Calculated properties

## reaction SiH2I* → SiHI* + H* on Ru/Si-terminated CsCl-type RuSi(110)
harmonic transition-state theory on rev-vdW-DF2 results
remark: this method missed its lab check on barriers
log10(k_1/s⁻¹), forward step, T = 200 °C: 4.6
log10(k_1/s⁻¹), forward step, T = 300 °C: 6.0
log10(k_1/s⁻¹), forward step, T = 400 °C: 7.0
common logarithm of the rate constant of the back reaction in s⁻¹ per site, at 300 °C and unit coverages: 7.7